formula; space group; case; functional; remark; result
Ga4 Y3 Zn2; C2/m; substitutional indium on the gallium site (InGa) (next to 2 Ga and 1 Zn), substituted fraction x = 1/12; DFT (r2SCAN); -; N(E) within ~0.4 eV of E_F 0.426 states/eV per atom
La5PAs4; Immm; (010) surface, 9.1 Å film; DFT (r2SCAN); -; electron affinity (EA) 3.64 eV
Hf3 S8 Te2 Zr2; P3̄m1; neutral sulfur on the tellurium site (STe), 45-atom host supercell, chemical potentials taken from the elemental phases; r2SCAN+D3(BJ); -; defect formation energy -1.31 eV
triiron aluminide(101̄1) slab; P6₃/mmc; 9.0 Å thick layer; hybrid DFT (HSE06); -; magnetization M 2.12 μB per atom
Hf3 In3 Rh2; P31m; neutral indium vacancy (VIn), 48-atom host supercell, chemical potentials taken from the elemental phases; hybrid DFT (HSE06); doubtful: it includes the strain energy of another functional's geometry; defect formation energy 2.36 eV
TaNb2Rh3; P4/mmm; V substituting for Ta, 1 in 4; hybrid DFT (HSE06); -; N(E) within ~0.4 eV of E_F 0.658 states/eV per atom
Al5P2Sb3; Imm2; (100) surface, 8.3 Å film; DFT-PBEsol; -; calculated direct gap E_g,dir 0.938 eV
Ba2 Pd1 Rh3 Sb4; C222; substitutional germanium on the antimony site (GeSb) (site 2 of 3), substituted fraction x = 1/12; r2SCAN+D3(BJ)-ATM; -; N(E) within ~0.4 eV of E_F 0.618 states/eV per atom